Calculated properties

RPBE//r2SCAN+rVV10 predicts that the reaction 1/2 I2(g) → I(surface) on I-covered Al(110) at a coverage of 4.4 I atoms/nm², starting from the clean surface (0.90 nm² cell) (remark: r2SCAN+rVV10 missed its lab check) has a ΔEr averaged over coverage from 0 to this value of -1.27 eV and an incremental reaction energy, averaged from 2.2 per nm² up to this coverage of -1.24 eV. r2SCAN+rVV10 gives the reaction Br(g) → Br(surface) on Br-covered Ru(0001) at a coverage of 7.9 Br atoms/nm², starting from the clean surface (0.76 nm² cell) (remark: this method missed its lab check) a ΔEr averaged over coverage from 0 to this value of -3.42 eV. HSE06//r2SCAN+rVV10 gives the reaction H(g) → H(surface) on initially bare Ge(100), with buckled dimers (p(2×2)), after adsorbing 7.8 H per nm² (1.28 nm² cell) (remark: r2SCAN+rVV10 missed its lab check on metals; a rebuilt layer, which a real surface needn't reach) a ΔEr averaged over coverage from 0 to this value of -2.78 eV. RPBE//r2SCAN+rVV10 predicts that the reaction 1/2 O2(g) → O(surface) on initially unpassivated TiN(100) with oxygen adsorbed to an areal density of 2.8 atoms/nm² (0.71 nm² cell) (remark: not checked against measurements; a rebuilt layer, which a real surface needn't reach) has a ΔEr averaged over coverage from 0 to this value of -2.75 eV and an incremental reaction energy, averaged from 1.4 per nm² up to this coverage of -2.61 eV. r2SCAN+rVV10 gives the reaction HF(g) → HF(surface, split or whole) on (0001) surface of AlN, three quarters of its topmost aluminum atoms capped by NH2 and the remainder by NH3, following adsorption of 8.0 HF per square nanometer (1.00 nm² cell) (remark: not checked against measurements; the polar slab has an unscreened field) a ΔEr averaged over coverage from 0 to this value of -1.82 eV and an incremental reaction energy, averaged from 6.0 per nm² up to this coverage of -1.80 eV. r2SCAN+rVV10 predicts that the reaction H2S(g) → S(surface) + H2(g) on initially bare Mo(110), after adsorbing 7.2 S per nm² (0.84 nm² cell) (remark: this method missed its lab check) has a ΔEr averaged over coverage from 0 to this value of -3.00 eV. r2SCAN+rVV10 predicts that the reaction 2 N(surface) + 3/2 O2(g) → 3 O(surface) + N2(g) on rearranged form of bare β-Si3N4(0001), after replacing 2 N by 3 O at 4.0 places per nm² (1.50 nm² cell) (remark: not checked against measurements; a rebuilt layer, which a real surface needn't reach; its edge-sharing tetrahedra may be unusually reactive) has a ΔEr averaged over coverage from 0 to this value of -11.10 eV. r2SCAN+rVV10 gives the reaction NH2(surface) + HF(g) → F(surface) + NH3(g) on GaN(0001) with 75% of the surface Ga atoms terminated by NH2 and 25% by NH3, after replacement of 5.7 NH2/nm² with F (1.05 nm² cell) (remark: not checked against measurements; the polar slab has an unscreened field) a ΔEr averaged over coverage from 0 to this value of -1.02 eV and an incremental reaction energy, averaged from 2.9 per nm² up to this coverage of -0.89 eV. r2SCAN+rVV10 gives the reaction O(surface) + 1/2 S2(g) → S(surface) + 1/2 O2(g) on initially bare monoclinic ZrO2(-111), after replacing 6.8 O per nm² by S (1.33 nm² cell) (remark: not checked against measurements) a ΔEr averaged over coverage from 0 to this value of 1.91 eV. RPBE//r2SCAN+rVV10 predicts that the reaction Br(g) → Br(surface) on Br-covered Cu(110) at a coverage of 11.2 Br atoms/nm², starting from the clean surface (0.72 nm² cell) (remark: r2SCAN+rVV10 missed its lab check; a rebuilt layer, which a real surface needn't reach) has a ΔEr averaged over coverage from 0 to this value of -2.15 eV. r2SCAN+rVV10 gives the reaction HBr(g) → Br(surface) + 1/2 H2(g) on Br-adsorbed Si(100) (θ = 10.2 Br/nm², clean starting surface: p(2×2), buckled dimers) (1.18 nm² cell) (remark: this method missed its lab check on metals; a rebuilt layer, which a real surface needn't reach) a ΔEr averaged over coverage from 0 to this value of -1.40 eV. RPBE//r2SCAN+rVV10 gives the reaction O(surface) + 2 HBr(g) → 2 Br(surface) + H2O(g) on initially bare α-Al2O3(0001) with 0.7 × 10¹⁴ O atoms/cm² each replaced by 2 Br (1.37 nm² cell) (remark: not checked against measurements) a ΔEr averaged over coverage from 0 to this value of -1.95 eV. HSE06//r2SCAN+rVV10 predicts that the reaction HF(g) → HF(surface, split or whole) on hydroxylated α-cristobalite SiO2(101) (4.9 single silanols/nm²) after adsorption of 0.6 HF/nm² (1.63 nm² cell) (remark: not checked against measurements) has a ΔEr averaged over coverage from 0 to this value of -0.94 eV. rev-vdW-DF2//r2SCAN+rVV10 gives the reaction HF(g) → HF(surface, split or whole) on otherwise bare anatase TiO2(101) slab carrying 1.7 adsorbed HF per nm² (1.16 nm² cell) (remark: not checked against measurements) a ΔEr averaged over coverage from 0 to this value of -1.13 eV and an incremental reaction energy, averaged from 0.9 per nm² up to this coverage of -1.22 eV. rev-vdW-DF2//r2SCAN+rVV10 predicts that the reaction HCl(g) → HCl(surface, split or whole) on initially bare wurtzite ZnO(10-10), after adsorbing 3.0 HCl per nm² (1.34 nm² cell) (remark: not checked against measurements) has a ΔEr averaged over coverage from 0 to this value of -2.08 eV and an incremental reaction energy, averaged from 1.5 per nm² up to this coverage of -2.04 eV. RPBE//r2SCAN+rVV10 gives the reaction Br(g) → Br(surface) on initially bare Au(100), after adsorbing 3.0 Br per nm² (1.34 nm² cell) (remark: r2SCAN+rVV10 missed its lab check) a ΔEr averaged over coverage from 0 to this value of -1.88 eV. RPBE//r2SCAN+rVV10 gives the reaction H(g) → H(surface) on initially unpassivated InP(110) with hydrogen adsorbed to an areal density of 12.2 atoms/nm² (1.47 nm² cell) (remark: r2SCAN+rVV10 missed its lab check on metals; a rebuilt layer, which a real surface needn't reach) a ΔEr averaged over coverage from 0 to this value of -2.23 eV. rev-vdW-DF2//r2SCAN+rVV10 predicts that the reaction Cl(surface) + HF(g) → F(surface) + HCl(g) on Si0.5Ge0.5(100)-2×1 with one Cl per dimer atom, post-replacement of 6.5 Cl/nm² with F (1.23 nm² cell) (remark: r2SCAN+rVV10 missed its lab check on metals; a rebuilt layer, which a real surface needn't reach; one random arrangement of the alloy) has a ΔEr averaged over coverage from 0 to this value of -0.15 eV and an incremental reaction energy, averaged from 4.9 per nm² up to this coverage of -0.23 eV. HSE06//r2SCAN+rVV10 predicts that the reaction 1/2 H2(g) → H(surface) on 4H-SiC(0001), with one H on each top Si atom, after adsorbing 12.2 H per nm² (0.98 nm² cell) (remark: r2SCAN+rVV10 missed its lab check on metals; a rebuilt layer, which a real surface needn't reach; on the hexagonally stacked one of this polytype's two terraces) has a ΔEr averaged over coverage from 0 to this value of 0.19 eV and an incremental reaction energy, averaged from 8.1 per nm² up to this coverage of 0.30 eV. rev-vdW-DF2//r2SCAN+rVV10 gives the reaction 1/2 H2(g) → H(surface) on H-covered Ir(100) at a coverage of 20.4 H atoms/nm², starting from the clean surface (1.18 nm² cell) (remark: r2SCAN+rVV10 missed its lab check) a ΔEr averaged over coverage from 0 to this value of -0.56 eV and an incremental reaction energy, averaged from 13.6 per nm² up to this coverage of -0.34 eV. r2SCAN+rVV10 predicts that the reaction H(g) → H(surface) on H-covered Ni(110) at a coverage of 17.7 H atoms/nm², starting from the clean surface (0.68 nm² cell) (remark: this method missed its lab check; its electronic state is in doubt) has a ΔEr averaged over coverage from 0 to this value of -2.82 eV. HSE06//r2SCAN+rVV10 predicts that the reaction HF(g) → HF(surface, split or whole) on pristine GaAs(110) after adsorption of 0.7 HF/nm² (1.35 nm² cell) (remark: r2SCAN+rVV10 missed its lab check on metals) has a ΔEr averaged over coverage from 0 to this value of -0.70 eV. rev-vdW-DF2//r2SCAN+rVV10 predicts that the reaction O(surface) + 2 HCl(g) → 2 Cl(surface) + H2O(g) on initially bare RuO2(110), after replacing 7.7 O per nm² by 2 Cl each (1.18 nm² cell) (remark: not checked against measurements; a rebuilt layer, which a real surface needn't reach; its electronic state is in doubt) has a ΔEr averaged over coverage from 0 to this value of -1.08 eV and an incremental reaction energy, averaged from 3.4 per nm² up to this coverage of -0.25 eV. RPBE//r2SCAN+rVV10 gives the reaction O(g) → O(surface) on O-covered W(110) at a coverage of 3.5 O atoms/nm², starting from the clean surface (0.85 nm² cell) (remark: r2SCAN+rVV10 missed its lab check) a ΔEr averaged over coverage from 0 to this value of -6.78 eV. r2SCAN+rVV10 gives the reaction HF(g) → HF(surface, split or whole) on rearranged hydroxyl-terminated (OH) hexagonal La2O3(0001) slab after HF adsorption at 0.8 molecules nm⁻² (1.20 nm² cell) (remark: not checked against measurements; a rebuilt layer, which a real surface needn't reach) a ΔEr averaged over coverage from 0 to this value of -2.10 eV. r2SCAN+rVV10 predicts that the reaction O(surface) + F2(g) → 2 F(surface) + 1/2 O2(g) on initially bare amorphous HfO2 surface after substitution of 2 F for each of 7.5 O atoms per nm² (1.20 nm² cell) (remark: not checked against measurements; a rebuilt layer, which a real surface needn't reach; one patch of a glass that a learned potential made; the slab may be too thin) has a ΔEr averaged over coverage from 0 to this value of -5.10 eV. r2SCAN+rVV10 gives the reaction F(g) → F(surface) on initially unpassivated RuAl(110) with fluorine adsorbed to an areal density of 1.0 atoms/nm² (1.00 nm² cell) (remark: this method missed its lab check; r2SCAN+rVV10's magnetism here may be an artefact) a ΔEr averaged over coverage from 0 to this value of -4.63 eV. rev-vdW-DF2//r2SCAN+rVV10 gives the reaction HBr(g) → Br(surface) + 1/2 H2(g) on (010) face of orthorhombic NiSi (Pnma, b shortest), initially bare, with bromine adsorbed at an areal density of 0.9 atoms nm⁻² (1.13 nm² cell) (remark: not checked against measurements; the starting surface has a lower form) a ΔEr averaged over coverage from 0 to this value of -1.55 eV. r2SCAN+rVV10 predicts that the reaction 1/2 H2(g) → H(surface) on initially bare Pt(111), after adsorbing 5.0 H per nm² (0.80 nm² cell) (remark: this method missed its lab check; r2SCAN+rVV10's magnetism here may be an artefact) has a ΔEr averaged over coverage from 0 to this value of -0.56 eV and an incremental reaction energy, averaged from 3.7 per nm² up to this coverage of -0.54 eV.